{"compound": "hydroxylated m-ZrO2(-111) slab with 4.5 bridge-bonded OH per nm² of surface", "system": "C atom (bonded to 3 H and C; one of 2 alike) of intact adsorbed acetone, coverage 0.75 per nm²", "method": "r²SCAN ΔSCF on r²SCAN+rVV10 geometries", "remark": "its lab check passed, but had no case like this; a bond of the surface opens", "EB(C 1s) (adsorbate-free surface E_vac = 0, calibrated to one experimental line) [eV]": 289.60}
{"compound": "(101) surface of α-cristobalite SiO2 bearing 2.4 trimethylsiloxy and 2.4 OH groups per square nanometer", "system": "C atom (in a molecule with no bond to the surface; bonded to 3 H and C; one of 3 alike) of intact adsorbed (3-aminopropyl)triethoxysilane, coverage 0.61 per nm²", "method": "r²SCAN ΔSCF on r²SCAN+rVV10 geometries", "remark": "its lab check passed, but had no case like this; one of several forms of this termination", "EB(C 1s) (adsorbate-free surface E_vac = 0, calibrated to one experimental line) [eV]": 290.04}